{"formula": "VRuGa", "sg": "I4mm", "case": "(110) surface, 10.6 Å film", "xc": "PET-OMat-S (machine-learned potential)", "surface energy σ [J m⁻²]": 1.6}
{"formula": "Ni₃Sr₂", "sg": "Immm", "case": "(100) face, 4.2 Å thick film", "xc": "DFT (PBEsol)", "work function Φ [eV]": 2.8}
{"formula": "CrIr₃", "sg": "Pm-3m", "case": "(111) face, 4.4 Å thick film", "xc": "HSE06 hybrid DFT", "remark": "doubtful", "near-EF spin polarization [%]": 33.10}
{"formula": "RuV₇", "sg": "Im-3m", "case": "neutral vanadium vacancy defect (Va_V) (next to 8 V), 32-site supercell, μ_Ru at the Ru-rich limit", "xc": "HSE06 hybrid DFT", "remark": "doubtful: it includes the strain energy of another functional's geometry", "formation energy [eV]": 2.2}
{"formula": "CSi₅", "sg": "P2/m", "case": "neutral silicon vacancy defect (v_Si) (site 5 of 5), periodic cell with 48 atoms", "xc": "HSEsol", "mean density of states in a window of roughly ±0.4 eV centred on EF [states/eV per atom]": 0.071}
{"formula": "Pt₅WZn₄", "sg": "P4/mmm", "case": "(101) face, 11.0 Å thick film", "xc": "HSE03", "work function Φ [eV]": 4.6}
{"formula": "NiRuY₂", "sg": "Fm-3m", "xc": "WC", "mean density of states in a window of roughly ±0.2 eV centred on EF [states/eV per atom]": 0.572, "mean Fermi speed [10⁵ m/s]": 3.945}
{"formula": "BaMnP₂Se₈", "sg": "P-3", "case": "antimony on the phosphorus site (Sb_P), 1/6 substitution", "xc": "HSE06 hybrid DFT", "net spin magnetisation per cell [μ_B]": 9, "max. atomic spin moment ms [μ_B]": 3.817}
{"formula": "Ag₃Ga₂Zn₃", "sg": "C2/m", "case": "(010) face, 8.5 Å thick film", "xc": "r2SCAN meta-GGA", "avg. NN distance rNN [Å]": 2.604, "z_max − z_min of the slab's atomic positions [Å]": 7.057, "shortest interatomic contact [Å]": 2.521}
{"formula": "CoNiW₂", "sg": "C2/m", "case": "(010) face, 6.9 Å thick film", "xc": "DFT (PBEsol)", "remark": "doubtful", "theoretical band gap Eg [eV]": 0.0}
{"formula": "AsCuO₄Pb", "sg": "P-1", "case": "neutral oxygen interstitial (Oᵢ), periodic cell with 28 atoms", "xc": "GW (G₀W₀@r2SCAN)", "remark": "doubtful", "theoretical width of the largest electronic gap close to EF [eV]": 2.243}
{"formula": "zinc metasilicate (ZnSiO₃)", "sg": "Ibam", "case": "cobalt on the zinc site (Co_Zn), 1/8 substitution", "xc": "DD-r2SCANH", "theoretical width of the largest electronic gap close to EF [eV]": 7.132, "theoretical energy gap between occupied and unoccupied states [eV]": 7.132, "net spin magnetisation per cell [μ_B]": 3, "max. atomic spin moment ms [μ_B]": 2.688}
{"formula": "Cs2LuAgF6", "sg": "Fm-3m", "case": "(110) surface, 12.9 Å film", "xc": "HSE06 hybrid DFT", "ionization potential (IP) [eV]": 7.1}
{"formula": "Ca2GeS4", "sg": "Fddd", "case": "(010) surface, 12.1 Å film", "xc": "r2SCAN meta-GGA", "surface energy σ [J m⁻²]": 0.6}
{"formula": "AlFeGd₃S₇", "sg": "P6₃", "case": "neutral fluorine interstitial defect (Fᵢ), periodic cell with 24 atoms", "xc": "DFT (PBEsol)", "largest displacement of a host atom [Å]": 0.415}
{"formula": "Co₂Hf₂Zn", "sg": "Immm", "case": "(010) face, 10.3 Å thick film", "xc": "DFT (PBEsol)", "surface energy σ [J m⁻²]": 2.3}
{"formula": "LiRb₂S₄V", "sg": "Fddd", "case": "(010) face, 13.0 Å thick film", "xc": "r2SCAN meta-GGA", "surface energy σ [J m⁻²]": 0.2}
{"formula": "lithium niobite (LiNbO₂)", "case": "antimony on the lithium site (Sb_Li), 1/8 substitution", "xc": "DFT (PBEsol)", "substitution energy E_sub [eV]": 7.9}
{"formula": "Cd₃Gd", "sg": "P6₃/mmc", "case": "(0001) face, 4.9 Å thick film", "xc": "r2SCAN meta-GGA", "remark": "doubtful", "work function Φ [eV]": 3.8}
{"formula": "ordered Sn₀.₅Ge₀.₀₆₂₅Si₀.₄₃₇₅", "sg": "P-4", "case": "neutral silicon interstitial (Siᵢ), periodic cell with 32 atoms", "xc": "r2SCAN meta-GGA", "largest displacement of a host atom [Å]": 1.752}
{"formula": "Ag₂HgSeSiTe₃", "sg": "Cm", "xc": "r2SCAN meta-GGA", "theoretical band gap Eg [eV]": 0.5}
{"formula": "CoRuSi₂Y₂", "sg": "P-4m2", "xc": "HSE06 hybrid DFT", "mean density of states in a window of roughly ±0.4 eV centred on EF [states/eV per atom]": 0.375}
{"formula": "Co2PtNi2", "sg": "I4/mmm", "case": "(110) surface, 7.3 Å film", "xc": "HSE06 hybrid DFT", "remark": "doubtful: the run may have ended in a false, metastable or unconverged electronic or spin state", "net spin moment [μB/atom]": 1.3}
{"formula": "CNbTa", "sg": "P3m1", "case": "(11-20) face, 7.8 Å thick film", "xc": "DFT (PBEsol)", "work function Φ [eV]": 3.6}